DFT results

* C9H11AlO2S (P-1, #2): DFT-HSE06 calculated band gap 4.94 eV
* Fe2V4O13 (P21/c): r²SCAN+U shifted to the HSE06 gap onset of direct absorption at 1 per μm 3.69 eV, calculated onset above band gap 0.14 eV, onset of direct absorption at 10 per μm 3.95 eV, direct absorption at 589 nm 0.00 per μm, efficiency of an ideal solar cell 0.5 μm thick by direct absorption 0.6 %
* Mg2VPd9 (P4/mmm): DFT-r2SCAN electrons per atom (filled shells, V 3d) 3.7, band centre from the Fermi level (filled shells, V 3d) -2.07 eV, electrons per atom (filled shells, Pd 4d) 9.4, band centre from the Fermi level (filled shells, Pd 4d) -2.72 eV
* Y2CoNi3As4 (P-4m2, #115): DFT-r2SCAN bulk modulus 131 GPa
* SnGe5Te7 (Cmc2_1, #36): r²SCAN+rVV10 nearest neighbours (Ge–Te) 2.77 Å, nearest neighbours (Sn–Te) 2.93 Å
* La3Cu3Al (Cmcm, #63): DFT-r2SCAN permittivity at 633 nm (ε1) -9.1, permittivity at 633 nm (ε2) 19
* Ba4LaRu3O12 (Cm): DFT-r2SCAN field gradient Vzz (La) -8.46 ×10²¹ V/m², field gradient's asymmetry (La) 0.29, quadrupole coupling size (La) 42.2 MHz, highest NQR line (La) 8.96 MHz
* ErPdGa2 (Cmcm, #63): DFT-r2SCAN mean Bader charge (Er) 1.60 e, mean Bader charge (Pd) -1.16 e, mean Bader charge (Ga) -0.22 e